C$_{6}$H$_{21}$BN$_{3}$P (Cc, monoclinic) was studied in optPBE-vdW, where its formation enthalpy equals -0.2 eV/atom.
Nb$_{2}$Re$_{2}$S$_{7}$Te (Pm, monoclinic) was studied in r2SCAN+D3(BJ), where its calculated smallest direct gap equals 1.198 eV.
15R-ZnS (R3m) (+2.25% shear strain between [1-100] and [11-20]) was studied in GGA-PBEsol, where its m$_{h}$* (harmonic average over directions) equals 0.442 mₑ, its energy relative to the unstrained structure equals 1.023 meV/atom and its τ$_{shear}$ equals 0.752 GPa. Measurements on unstrained ZnS (phase not stated) find a hole mass of 0.59 m_e.
Within MN12-SX, CaAgAuGeS4 (C2) is found to have a calculated smallest direct gap of 1.254 eV.
Within SG4, MgScRhPt (P$\bar{4}$2m, tetragonal) is found to have a calculated energy band gap of 0.0 eV.
Within HSEsol, URhGa5 (P4/mmm) is found to have a near-Fermi-level density of states (DOS, window half-width ≈ 0.2 eV) of 0.314 states/eV per atom.
LiY$_{2}$RuO$_{6}$ (P2$_{1}$/c, monoclinic) was studied in HSE06, where its maximum local spin moment equals 2.146 μB.
Within PET-OMAD-S (machine-learned potential), RbKC2 (Cc) is found to have a cell volume per atom of 27 Å^3/atom.